Ba2AlIn3O8 (space group P3); PBEsol+D3(BJ) (remark: doubtful: the cell and its end members may not have kept one structure); enthalpy of mixing ΔH_mix from the P6322 end members BaAl2O4 and BaIn2O4: 15.28 meV atom⁻¹